{"formula": "AlSn3Cu2", "sg": "Fmm2", "xc": "r2SCAN", "distance from tin to the furthest atom in its first coordination sphere [angstrom]": 3.507}
{"formula": "Al1 Ca2 O6 Sb1", "sg": "C2/m, #12", "xc": "Hartree-Fock+SOC", "theoretical lowest direct bandgap [eV]": 14.71}